At the r2SCAN meta-GGA level, Al-substituting P at the [001] symmetric tilt Σ5 (210) grain boundary in CsCl-type RuAl (substituting for Al 0.2 Å from the boundary plane, one solute atom per 1.19 nm²) (remark: not checked against measurements) shows a segregation energy relative to a substitutional site in bulk RuAl (negative = favorable segregation) of -0.27 eV.
According to HSE06 hybrid DFT, the Si_Hf-Ti_Hf complex in ferroelectric orthorhombic HfO₂ (charge +1, spin 1/2, about C1 symmetry, nucleus: Si with 6 O at 1.77 to 1.86 Å, part of the defect, 1.83 Å from the atom with the most spin) (remark: a lower, rearranged state exists; the electron may be partly the host's own) has an atomic spin population (Voronoi partitioning) of -0.013 electrons, an atomic s spin population ρ_s (PAW sphere) of -0.003 electrons, a N_p↑ − N_p↓ in the atom's PAW sphere of -0.007 electrons and an integrated d spin density inside the atomic PAW sphere of -0.003 electrons.
According to HSE06 hybrid DFT, the Nb_Bi defect in BiSbTe₃ [P2/m, no. 10] (an ordered alloy) has a shortest Nb–Te bond length, q = -1 of 2.86 Å and a Δr(Nb) from the lattice site, q = -1 of 0.20 Å.
According to HSE06 hybrid DFT, a Si atom (bonded to 1 H at 1.44 Å and 3 O at 1.58 to 1.63 Å; bonded to the added H; 1.9 Å into the amorphous SiO2 from the interface) at an N vacancy with added 2 H (charge +1; 0.3 Å into the amorphous SiO2 from the interface) in a stack of SiO₂/GaN(11̄00) stack (remark: one small model of the interface; atoms move off their sites; a lower structure may be missing) has a ground-state Si partial charge from intrinsic atomic orbitals of 1.61 e.
According to PBEsol on HSE06 geometries, Se on C's site in C [Fd-3m] (charge -1, spin 1/2, about Cs symmetry, nucleus: C with 4 C at 1.52 to 1.56 Å, 2.56 Å from the atom with the most spin) (remark: this charge is never the stable one; probably depends on the cell's size) has an isotropic HFCC for ¹³C of 34.4 MHz, a dipolar ¹³C hyperfine coupling constant T (A∥ = a_iso + 2T) of 0.44 MHz and an atomic spin population (Voronoi partitioning) of 0.013 electrons.
At the HSE06 hybrid DFT level, the Ga_Mg defect in ordered Mg₀.₂₅Zn₀.₇₅Se [P4̄3m, no. 215] (an ordered alloy) shows a shortest Ga–Se bond length, q = +1 of 2.43 Å and a Δr(Ga) from the lattice site, q = +1 of 0.00 Å.
At the r2SCAN meta-GGA level, an O atom (bonded to 2 Ga and 1 Zn at 1.91 to 2.01 Å) in a-InGaZnO (In:Ga:Zn = 1:3:2) (defect-free, quenched sample 8) (remark: such values missed their lab check; a learned potential made the glass) shows a nuclear quadrupole coupling constant C_Q of ¹⁷O of 3.57 MHz and a η_Q of 0.82.
At the DD-r2SCAN level, the B_Ga-Fe_Ga complex in hexagonal GaN (in its lowest form at each charge) (remark: not checked against measurements) shows an Ω_rel at q = 0 of -11.9 Å^3, a slope of the defect formation energy versus biaxial strain in the (001) plane (tensile positive) for charge state 0 of 227 meV/%, a strain derivative of the defect formation energy for uniaxial stress along [100] (tensile strain positive), charge state 0, minimum over defect orientations of 66 meV/% and a strain derivative of the defect formation energy for uniaxial stress along [100] (tensile strain positive), charge state 0, maximum over defect orientations of 82 meV/%.
At the r2SCAN meta-GGA level, a free-standing 1.14 nm thick (110) film of Cu [Fm-3m] (9 atomic layers, with 5.5 O atoms/nm² adsorbed in an ordered layer on the top face, 300 K, current along [1-10], by projection on atomic spheres) shows a ballistic conductance fraction on the O adatoms of 4.6 %, a relative contribution of atomic layer 1 from the top to the ballistic conductance of 9.3 %, a relative contribution of atomic layer 2 from the top to the ballistic conductance of 8.9 %, a relative contribution of atomic layer 3 from the top to the ballistic conductance of 10.2 %, a relative contribution of atomic layer 4 from the top to the ballistic conductance of 10.7 % and a relative contribution of atomic layer 5 from the top to the ballistic conductance of 11.9 %.
At the PBEsol on rescaled r2SCAN geometries level, an extra B atom in amorphous Al60Ti40 (in one cell, at the most stable site, with nearby atoms Al 2.18, Al 2.23, Ti 2.34, Ti 2.38, Ti 2.41, Al 2.42, Ti 2.42, Al 2.44 Å away, without zero-point energy) (remark: not checked against measurements; a site's energy may be too low, if the glass itself settled; a most stable site has a host atom moved to another place, and a lower one may have been missed; a learned potential made the glass) shows an E_sol per atom at the most stable site, α-rhombohedral B reference of -0.99 eV.
According to HISS, interstitial O near the interface of amorphous HfO2 on amorphous SiO2 (5.0 Å into the amorphous SiO2 from interface 1, bonded to 1 O + 1 Si at charge 0, bonded to 2 Si at charge -2) (remark: one site in one model; the same calculation in HSE06 missed its lab check) has an effective correlation energy U for defect charge q = -1 of 0.11 eV.
According to r2SCAN meta-GGA, iridium diffusion by exchange with a vacancy in molybdenum silicide (MoSi₂) [I4/mmm, no. 139] (starting from Ir on Si's site and a vacancy of Si, whose lowest pair has Ir moved to Mo's site, rich limits set by the pure elements or spontaneous vacancies, ignoring other compounds) (remark: this method missed its lab check; may not be converged with the cell's size; an upper bound; diffusion in real samples may be far faster) has an E_a for diffusion, equilibrium c_v, Mo-rich of 1.70 eV and an E_a for diffusion, equilibrium c_v, Si-rich of 2.40 eV.
At the rev-vdW-DF2 level, CHCHCH adsorbed on Pt(111) shows a net Bader charge of the adsorbate of -0.10 e, a work function change upon adsorption at one adsorbate per 1.29 nm² of -0.60 eV and a highest harmonic wavenumber of the adsorbate of 3012 cm^-1.
According to HSE06-D3(BJ)//r2SCAN+rVV10, the reaction NH2N(CH3)2(g) → NH2* + N(CH3)2* (dissociative adsorption; NH2 goes to the N atom and N(CH3)2 to the Al atom) at two top atoms that face each other across a trough (bare Al and bare N) on clean AlN(101̄0) surface (1.23 nm² cell) (remark: r2SCAN+rVV10 missed its lab check on barriers) has a forward barrier from the adsorbed state of 2.94 eV, an E_TS relative to the separated reactants of 0.12 eV and a reverse activation energy of 1.29 eV.
At the rev-vdW-DF2 level, H loss from adsorbed CH₃CH₂OH to give CH₃CHOH* and H* on Ir(111) after preadsorption of 1.9 C5H5 per nm² (1.61 nm² cell) (remark: the layer has a lower arrangement that the search missed) shows a stretched C-H bond length in the TS geometry (bond breaking) of 1.55 Å, an absolute value of the transition-state imaginary frequency, frozen slab of 779 cm^-1, a Bader charge on the adsorbate in the transition state (net) of 0.05 e and a zero-point energy correction to the forward activation energy of -0.15 eV.
At the rev-vdW-DF2 level, Ru(101̄0) with subsurface interstitial H (the most weakly bound atom of an adsorbed layer of 10.1 H atoms/nm² (7 per cell), with the others left on the surface, most stable site 2.15 to 4.3 Å deep) shows a vibrational wavenumber of H in the frozen host (lowest of its three modes) of 829 cm^-1, a middle of the three vibrational frequencies of H (host atoms fixed) of 943 cm^-1 and a ν_max(H) (highest of 3 modes, fixed host) of 973 cm^-1.
According to r2SCAN+rVV10 with HSE06 band edges, Ta on Bi's site in rhombohedral Bi2Se3 [R-3m] (remark: a further charge may be stable; this method missed its lab check) has a maximum stable charge state of 2 e and a q_min (lowest stable charge state) of 0.00 e.
At the r2SCAN+rVV10 level, Nb on W's site beside F on S's site in free-standing monolayer 2H-WS2 (remark: not checked against measurements) shows a formation energy when neutral (from bcc Nb, F2 gas, bcc W and α-S) of -2.71 eV.
According to binary-encounter-Bethe (BEB) theory on G0W0 levels//ωB97X-D3(BJ), gaseous TeH(NHMe) (name: hydrido(methylamido)tellurium) (remark: not checked against measurements) has a position of the maximum in the electron ionisation cross-section of 62 eV.
According to PW6B95-D3(BJ)//ωB97X-D3(BJ), gas-phase CH₃CH₂I activation by Pt(CH₃)₂(CO) through oxidative addition to yield Pt(C₂H₅)(CH₃)₂I(CO) (remark: the same calculation in ωB97M-V missed its lab check on transition metals' reaction enthalpies; the path may end in a higher isomer of the product) has a reaction enthalpy ΔH_r (298 K) of -71.7 kJ mol⁻¹.
At the r2SCAN meta-GGA level, Na on Ga's site in beta-Ga2O3 [C2/m] (charge -2, at a 6-fold site of Ga, Cs symmetry, atom: the defect's Na, with 6 O as neighbours) shows a single-atom spring constant k_max along the stiffest direction with all other atoms clamped of 10.5 eV/Å², a second-largest eigenvalue of the single-atom Hessian (all other atoms frozen) of 9.24 eV/Å² and a minimum principal value of the onsite force-constant tensor Φ_ii (all other atoms clamped) of 5.84 eV/Å².
At the HSE06 on r2SCAN geometries level, an O atom (neighbours Ga at 1.86 Å (which has 4 O), Ga at 1.92 Å (3 O), Ga at 1.98 Å (5 O); 2.4 Å from the defect) at an O vacancy (charge 0; the missing O was bonded to 1 In and 2 Ga; nearest metals In at 1.4 Å, Ga at 1.5 Å, Ga at 2.5 Å, In at 3.4 Å and Ga at 3.6 Å) in non-crystalline In-Ga oxide of metal composition In:Ga = 1:5 (remark: such values missed their lab check; a learned potential made the glass) shows a nuclear quadrupole coupling constant C_Q of ¹⁷O of 6.01 MHz and a η_Q of 0.42.
According to r2SCAN + one-dimensional multiphonon theory with HSE06 coupling, the N_O defect in A-La₂O₃ (net spin 0 μB at charge +7 and 1 μB at charge +6, in a metastable form at charge +6) (remark: it has rearranged away from the named sites; one charge is never the lowest (negative U); an unsure charge correction; the carrier changes its orbital on the way; from an extrapolated curve; other routes probably dominate; such values missed their lab check badly, and real capture can be far faster) has an electron capture cross section by direct multiphonon emission at room temperature for the defect in charge state +7 of 3.1e-15 cm².
At the r2SCAN molecular dynamics level, the recoil ejection of Ge from the surface of initially clean asymmetric-dimer Ge(100)-p(2×2) with O added to a coverage of 0.8 × 10¹⁴ atoms/cm² (kick along the outward normal to the Ge atom, which has 2 Ge-Ge and 1 Ge-O bonds to the surface and lies 0.07 Å below the highest atom, 1.28 nm² cell at 0 K, one trajectory after a recoil of 6.258 eV, the departing fragment being the kicked atoms with any ligands that hung on them, less any that have broken away) shows a backward pull on the departing fragment at 14.26 fs of 2.46 eV/Å, a backward pull on the departing fragment at 26.61 fs of 3.32 eV/Å, a backward pull on the departing fragment at 43.88 fs of 2.93 eV/Å, a backward pull on the departing fragment at 67.88 fs of 1.59 eV/Å, a backward pull on the departing fragment at 94.88 fs of 0.81 eV/Å and a backward pull on the departing fragment at 127.88 fs of 0.67 eV/Å.